Simulation summary

LiS2TlZn (I-4m2) was studied in hybrid DFT (HSE06), where its formation energy equals -0.88 eV per atom.

Within optB88-vdW, C6H5ClN2 (P-1) (remark: doubtful: it includes the strain energy of another functional's geometry) is found to have a formation energy of -0.08 eV per atom.

Within TM, ZrNiCuSi2 (I-4m2) is found to have a formation energy of -0.78 eV per atom.

Ag2Sc6TiV3 (I4mm) was studied in DFT (PBEsol) (remark: not the ground state; doubtful), where its formation energy equals 0.10 eV per atom.

Within RPA@r²SCAN, IrPdSi (P4/nmm) is found to have a formation energy of -0.31 eV per atom.

Within PET-OMat-S+D3(BJ) (machine-learned potential), S8Sn3Ti (P3m1) is found to have a formation energy of -0.74 eV per atom.

CaSn4Tl (Immm) was studied in PET-OMat-S (machine-learned potential) (remark: doubtful: it relaxed to a cell whose proportions differ from the given one's by over 8%), where its formation energy equals -0.25 eV per atom.

CaCu4P2 (R-3m) was studied in PET-MAD-S 1.6 (machine-learned potential), where its formation energy equals -0.48 eV per atom.

Within DFT (r2SCAN), LaPtAl (C2/m) is found to have a formation energy of -1.04 eV per atom.

Within vdW-DF3-opt2, Ag2MgSiS2Se2 (C2) (remark: doubtful: it includes the strain energy of another functional's geometry) is found to have a formation energy of -0.60 eV per atom.

CdSnS2 (Amm2) was studied in r²SCAN+rVV10, where its formation energy equals -0.53 eV per atom.

Within PET-OMAD-S (machine-learned potential), In4Al2PSb5 (P3m1) is found to have a formation energy of -0.07 eV per atom.

Au3NiTa (C2/c) was studied in PET-OMat-S (machine-learned potential), where its formation energy equals -0.06 eV per atom.

Within DFT (PBEsol), Co5Cr2Mo (Cmmm) is found to have a formation energy of 0.05 eV per atom.

B5P2AsSb2 (P1) (P1 order with 56% unlike pairs) was studied in AM05 (remark: doubtful: it includes the strain energy of another functional's geometry), where its formation energy equals 0.03 eV per atom.

neptunium monosulfide (NpS) (Pm-3m) was studied in DFT (r2SCAN), where its formation energy equals -1.66 eV per atom.